uncovered W(100) substrate, one impact of a neutral 25 eV He atom, incident along the normal, on a line that passes 1.46 Å from W at the top and 1.59 Å from W at the top, slab at 0 K, at the moment of the greatest force on the projectile | PBEsol on r2SCAN geometries (remark: not checked against measurements; one trajectory, not a mean) | PE vs. resting slab + distant projectile: 20.49 eV
bare monoclinic HfO2(-111), one impact of a neutral 25 eV Cl atom, incident along the normal, aimed at a point 0.1 Å from the highest Hf atom, on a line that passes 1.69 Å from O at the top and 0.10 Å from Hf 0.9 Å below the top, slab at 0 K, at the moment of the greatest force on the projectile | RPBE on r2SCAN geometries (remark: not checked against measurements; one trajectory, not a mean) | PE vs. resting slab + distant projectile: 21.34 eV